Calculated properties

Pd3Cu2Au3 (Immm)
functional: r2SCAN
modulus of elasticity in shear: 50.2 GPa
Young's modulus: 137 GPa
Poisson's ratio (μ): 0.36
D_calc: 14.4 g cm⁻³
bulk modulus (K): 168 GPa
Ranganathan–Ostoja-Starzewski anisotropy index: 1.1

Ni2Sc2O7 (Fd-3m)
functional: r²SCAN+U
modulus of elasticity in shear: 139 GPa
Young's modulus: 347 GPa
Poisson's ratio (μ): 0.25
D_calc: 5.02 g cm⁻³
bulk modulus (K): 232 GPa
Ranganathan–Ostoja-Starzewski anisotropy index: 0.00